Computed values

- a-Al2O3/a-In3GaZn2O8 interface with a nearby oxygen vacancy, 1.4 Å into the amorphous Al2O3 from interface 2, total charge +1, reaction: H in the O vacancy → the vacancy + H on a nearby anion: HSE06 + transition-state theory with a kT/h prefactor (remark: one path at one site in one model; not checked against measurements) log10 of the zero-point-corrected forward rate per second (at 125 °C) -11.6, log10 of the zero-point-corrected forward rate per second (at 400 °C) -1.4
- methylated amorphous SiO2 (a model of SiOCH), with 2.8 Si-CH3 and 1.4 OH per nm², reaction OH* + Hacac → acac* + H2O (Hacac = acetylacetone (enol)), 1.45 nm² cell, gas at 10 Pa: transition-state theory on r2SCAN+rVV10 (remark: this method missed its lab check on sticking probabilities; a higher saddle may lie on the way; a lower path may exist; one patch of a glass that a learned potential made; the slab may have a lower form) log10 of the net rate per site in s⁻¹, ignoring competing reactions (150 °C) -8.2, log10 of the net rate per site in s⁻¹, ignoring competing reactions (250 °C) -6.9, log10 of the net rate per site in s⁻¹, ignoring competing reactions (350 °C) -6.0, log10 of the net rate per site in s⁻¹, ignoring competing reactions (450 °C) -5.3
- the reaction Ru(C2H5)Cp(CO)2* → RuCp(CO)2* + C2H5* on Ru(0001) precovered with 5.0 O per nm², 1.59 nm² cell: r2SCAN+rVV10//rev-vdW-DF2 (remark: the same calculation in rev-vdW-DF2 missed its lab check on clean surfaces' barriers) activation barrier from the adsorbed reactant 0.67 eV, energy of the transition state relative to the gas-phase reactant -1.93 eV, energy of the transition state less that on the clean surface, both relative to the gas 0.98 eV
- the gas-phase reaction SiH2Cl2 + H2O → SiH2Cl(OH) + HCl: CCSD(T)//PBE0-D3(BJ) reaction enthalpy at 298 K -10.4 kJ/mol
- Σ5 (210) symmetric tilt grain boundary about the [001] axis in L12 Al3Sc, with Mn substituting for Sc, 0.89 solute atoms per nm²: PBEsol + Landauer transport (remark: the same calculation in r2SCAN missed its lab check on pure metals' clean boundaries; what a magnetic solute adds depends strongly on the functional; may not be converged) specific resistance added to the clean boundary's 0.17 fΩ m², specific resistance 1.65 fΩ m², mean electron reflection probability 48.9 %, Landauer conductance per area 0.2958 ×10¹⁵ S/m²
- clean (111) surface of rhodium, C atom (bonded to 3 H and Si; one of 3 alike) of intact adsorbed SiMe3Cl, coverage 1.01 per nm²: RPBE ΔSCF on r2SCAN+rVV10 geometries (remark: not checked against measurements; at best metastable, as a reacted form is lower; the hole is probably overscreened in this small cell) core-level C 1s binding-energy shift (relative to C bonded to 3 H and Si in gaseous SiMe3Cl, after adding the adsorbate-free surface's work function) -1.03 eV
- Br atom transfer from adsorbed SiBr2N(CH3)2 to the Si-terminated (112) surface of tetragonal WSi2, leaving SiBrN(CH3)2*: harmonic transition-state theory on optB88-vdW//rev-vdW-DF2 (remark: the same calculation in rev-vdW-DF2 missed its lab check on barriers) log10 of the forward rate constant in s⁻¹ (200 °C) 11.3, log10 of the forward rate constant in s⁻¹ (300 °C) 11.5, log10 of the forward rate constant in s⁻¹ (400 °C) 11.7, log10 of the backward rate constant in s⁻¹ (300 °C, per site at unit coverages) 9.4
- gaseous isopropoxodimethylaluminium dimer ([AlMe2(OiPr)]2), O atom (bonded to C and 2 Al; one of 2 alike), isolated molecule: r2SCAN on r2SCAN+rVV10 geometries Bader charge of O (ground state) -1.44 e, Bader charge of O (with the core hole, counting its charge) -0.83 e
- electron-induced dipolar dissociation of gaseous MoHF5 into F⁻ and rearranged MoHF4⁺: ωB97M-V//ωB97X-D3(BJ) (remark: not checked against measurements; spin-contaminated; lacks the spin-orbit correction) thermochemical threshold energy at 0 K 9.18 eV
- H-covered Si0.75Ge0.25(001)-2×1, strained to the lattice of Si (−1.0%), reaction Si2H6(g) + H* → SiH3* + SiH4(g) (exchange with a surface group; the molecule's Si atom gives one of its own H atoms to the leaving group, and takes the surface's) at a surface Si atom, 2.36 nm² cell: r2SCAN+rVV10 (remark: not checked against measurements; one random arrangement of the alloy) adsorption energy before reaction (negative if bound) -0.35 eV, reaction energy (from the separated reactants to the separated products) -0.29 eV, reaction energy (from the separated reactants to the adsorbed products, before desorption) -0.44 eV, desorption energy of the gaseous product 0.15 eV
- two-atom system of uncharged Be and As in free space, lowest electronic state found, head-on collision, by centre-of-mass energy: scalar-relativistic ωB97M-V (remark: not checked against measurements) distance of closest approach (at 1 eV) 1.598 Å, distance of closest approach (at 3 eV) 1.481 Å, distance of closest approach (at 10 eV) 1.257 Å, distance of closest approach (at 30 eV) 0.990 Å, distance of closest approach (at 100 eV) 0.708 Å, distance of closest approach (at 300 eV) 0.506 Å
- the reaction AlH(CH3)2Cl* → AlH(CH3)2* + Cl* on Al-terminated Al3Ta(110): optB88-vdW//rev-vdW-DF2 (remark: the same calculation in rev-vdW-DF2 missed its lab check) activation barrier from the adsorbed reactant 0.57 eV
- SiGe (F-43m) with Al on 6.25% of the Ge sites (1.5×10²¹ cm⁻³), ordered alloy, periodic array of neutral dopants, at the undoped r2SCAN lattice, no spin-orbit coupling: HSE06 on r2SCAN geometries (remark: not checked against measurements) Fermi level below the valence band edge 0.415 eV, Fermi level below the conduction band edge 1.410 eV
- ZnO, substitutional N impurity at the O site, charge +1, spin 1, about C1 symmetry, nucleus: O with 4 Zn at 1.92 to 2.00 Å, 3.18 Å from the atom with the most spin: hybrid DFT (HSE06) (remark: this charge is never the stable one) isotropic ¹⁷O hyperfine coupling a -3.40 MHz, axial ¹⁷O hyperfine coupling b (A∥ = a + 2b) -4.43 MHz, quadrupole coupling eQVzz/h of ¹⁷O -0.97 MHz, field-gradient asymmetry η 0.61, net spin on the atom (in its Voronoi cell) 0.047 electrons, net s spin on the atom (in its PAW sphere) 0.001 electrons
- pseudomorphic Re overlayer on Mo(100): r2SCAN+rVV10 (remark: this method missed its lab check on wetting; the slab's magnetism may be an artefact) energy per atom to add monolayer 1 from the unstrained bulk metal (negative if it wets) 0.10 eV, energy per atom to add monolayer 2 from the unstrained bulk metal 0.20 eV, energy per atom to add monolayer 3 from the unstrained bulk metal 0.29 eV, change in surface energy from the first monolayer, against the bulk metal 0.16 J/m², binding energy per atom of the first monolayer against free atoms (positive if bound) 7.86 eV, energy per atom to bury the first monolayer under the substrate's top layer -0.14 eV
- a single Mo adatom on one layer of pseudomorphic Zn on Cu(100): transition-state theory on RPBE with r2SCAN+rVV10's prefactor (remark: not checked against measurements; the adatom is metastable, as it's lower once it enters or rearranges the surface; the adatom is partly embedded, or the surface buckles under it; probably depends on the cell's size; the added element's arrangement is assumed; the prefactor is assumed, and may be tenfold off) rate per path of exchange with a surface atom (25 °C) 350000 s⁻¹, rate per path of exchange with a surface atom (100 °C) 8.1e+06 s⁻¹, rate per path of exchange with a surface atom (250 °C) 2.9e+08 s⁻¹, rate per path of exchange with a surface atom (400 °C) 2.1e+09 s⁻¹